Simulation summary

1. aqueous acid hydrolysis with H3O⁺ of the Sc–O bond of Sc(OH)2(H2O)–OSi(OH)3 (cluster model of Sc silicate), hydrolysis reaction, 3 additional explicit waters, etchant concentration 1 mol/L: ωB97M-V/SMD//B3LYP-D4 (remark: this method missed its lab check; includes the metal's uptake of water; the metal may hold too few waters; forms with a further bridge, which can be much lower, were left out) ΔG of the reactant complex vs. separated reactants (25 °C) -82.5 kJ/mol, Gibbs energy of activation Δ‡G from separated reactants (scandium–oxygen bond cleavage, T = 25 °C) -23.5 kJ/mol, ΔG(separated reactants → product complex) at 25 °C -65.3 kJ/mol
2. an interstitial O2 molecule in amorphous In-Ga-Zn oxide (In:Ga:Zn = 2:1:1), at a site beside a void where it rests at charge 0 as a triplet O2 molecule, with O bonded to In at 2.56 Å, and O bonded to no metal: r²SCAN (remark: a learned potential made the glass; not checked against measurements, and a related check on crystals missed; one site in one model) (0/2-) transition level below the conduction band 0.44 eV, (0/-) acceptor level below the conduction band 0.52 eV, (-/2-) double acceptor level below the conduction band 0.35 eV
3. Zn–Te oxidation by Br2(aq) in ZnTe modeled as the Zn(OH)(H2O)2-TeH cluster, 1 M etchant, +3 explicit H2O, multi-step oxidation: PBE0-D3(BJ)/SMD//B3LYP-D4 (remark: this method missed its lab check; includes the metal's uptake of water; the metal may hold too few waters) ΔG of the reactant complex vs. separated reactants (25 °C) -1.5 kJ/mol, activation free energy from the separated reactants to the first transition state (Te–Br bond formation) at 25 °C 4.4 kJ/mol, relative Gibbs free energy of INT1 vs. separated reactants (bond intact, no new non-water group on the metal, 25 °C) -104.1 kJ/mol, relative free energy of the second intermediate (reference: separated reactants), bond not yet broken, oxidant already split, no new ligand apart from water on the metal, 25 °C -136.3 kJ/mol, Gibbs energy of the third intermediate relative to the separated reactants (with the bond whole and no new group other than water on the metal after the oxidant has split, 25 °C) -184.0 kJ/mol
4. amorphous ternary oxide containing indium and gallium in a mole ratio of 1 to 5, Ga atom (bonded to 4 O; 3.96 Å from the defect) at an O vacancy with one H 4.1 Å away (charge +1; as H on metal; the missing O was bonded to 3 Ga; the metals nearest to the vacant site are Ga at 2.2 Å, Ga at 2.6 Å, Ga at 2.9 Å, Ga at 3.1 Å and Ga at 3.1 Å): r²SCAN (remark: not checked against measurements; a learned potential made the glass; without the cell's charged background, about 0.2 eV higher per unit of positive charge; with the core hole its sign may differ) initial-state ΔBE(Ga 1s) vs. the Ga mean in the defect-free film 0.22 eV, change in the atom's initial-state Ga 1s binding energy on introducing the defect 0.07 eV
5. BAs in F-43m, interstitial Li at the core of the 30° Shockley partial dislocation with B core atoms, Burgers vector 1/6⟨112⟩, line along ⟨110⟩, glide plane (111), core structure: glide set, with its core atoms paired along the line, one defect per 13.5 Å of line: HSE06 on r2SCAN geometries (remark: the same calculation in r2SCAN missed its lab check in Si; includes the potential of a charged line, which depends on the cell) defect–dislocation binding energy for q = +1, positive for attraction 0.99 eV
6. amorphous Al2O3 on β-Ga2O3(-201), O atom (bonded to 2 Al at 1.76 to 1.78 Å with an angle of 127°; 4.8 Å from the defect's centre; 1.0 Å into the amorphous Al2O3 from the interface) at an O vacancy (charge 0; 1.0 Å into the amorphous Al2O3 from the interface) in a stack: HSE06 ΔSCF (remark: atoms' shifts narrowly missed their lab check; one small model of the interface; the glass has partly ordered; includes this model's interface dipole) core-level O 1s binding-energy shift relative to the mean line inside the β-Ga2O3 without the defect -0.16 eV
7. monoclinic ZrO2, Ti_Zr-Y_Zr associate, most stable geometry for each charge state: r²SCAN (remark: not checked against measurements) relaxation volume (charge state -1, electron reservoir at the VBM) 2.9 Å^3, relaxation volume ΔV_rel of the -1 charge state, Fermi energy at the conduction band edge 2.8 Å^3, linear strain dependence of the formation energy under in-plane biaxial tension on (001), defect charge -1, Fermi level pinned at the valence band edge -12 meV/%, strain coefficient of the formation energy for uniaxial stress along [100], tension positive, charge state q = -1, E_F = VBM -46 meV/%
8. InAlP2 in P-4m2, interstitial B: r²SCAN closest boron–phosphorus distance, charge state +3 1.95 Å, closest boron–phosphorus distance, charge state +1 1.87 Å, closest boron–phosphorus distance, charge state 0 1.89 Å, closest boron–phosphorus distance, charge state -1 1.94 Å, closest boron–phosphorus distance, charge state -2 1.84 Å